First-principles data

Q: What does r²SCAN give for NiZn6 (Cmcm)?
A: The formation energy is -0.11 eV per atom.

Task: estimate the r²SCAN result for Hf32BC32 (R3m) (NSP calculation).
Answer: formation energy -1.02 eV per atom

Q: What does r2SCAN+rVV10 give for Cu2MgGeSe4 (I-4)?
A: The formation energy is -0.56 eV per atom.

Q: What does HSE give for Na2BaGeO4 (P213)?
A: The formation energy is -2.00 eV per atom.

Task: estimate the r²SCAN result for Tb3Au3Ga8 (Immm).
Answer: formation energy -0.62 eV per atom

Task: estimate the r2SCAN+rVV10 result for Ca3Mg7Pd4 (C2/m).
Answer: formation energy -0.46 eV per atom

Q: What does HSE06+D3 give for Li2ZnSiTe4 (I-42m)?
A: The formation energy is -0.58 eV per atom.

Q: What does r2SCAN+rVV10 give for K2TeCl4 (I4/mmm)?
A: The formation energy is -1.58 eV per atom.

Q: What does r²SCAN give for TiRh5 (P4/mmm)?
A: The formation energy is -0.44 eV per atom.

Task: estimate the r²SCAN result for NaSCN (Pnma).
Answer: formation energy -0.45 eV per atom
In the lab, it shows a formation enthalpy of -175 kJ/mol (298 K).

Task: estimate the HSE result for Cu2InAlSe2S2 (P1).
Answer: formation energy -0.75 eV per atom

Q: What does GGA-PBEsol give for LuPdGa2 (Cmcm)?
A: The formation energy is -0.81 eV per atom.